Calculated properties

Within DFT (r2SCAN), Co2NiPt3 in P21/m is found to have a maximum on-site magnetic moment of 2.21 μ_B, a μ0M of 0.92 T, a modulus of the electron spin polarization P(EF) of 65 % and an E(lowest non-FM order) − E(FM) of 27 meV per magnetic atom.

Within DFT (r2SCAN), Ac₄Al₃CrO₁₂ in P4/mmm, tetragonal is found to have a maximum on-site magnetic moment of 2.31 μ_B, a μ0M of 0.00 T and an E(lowest non-FM order) − E(FM) of -60 meV per magnetic atom.

Bi₅Se₈ in F4̄3m, cubic was studied in r²SCAN+rVV10 (remark: the magnetic order is undecided), where its maximum on-site magnetic moment equals 0.08 μ_B, its μ0M equals 0.02 T and its modulus of the electron spin polarization P(EF) equals 24 %.

Ti3SbN in Pm-3m was studied in DFT (r2SCAN), where its maximum on-site magnetic moment equals 0.57 μ_B, its μ0M equals 0.46 T, its modulus of the electron spin polarization P(EF) equals 7 % and its E(lowest non-FM order) − E(FM) equals 22.4 meV per magnetic atom.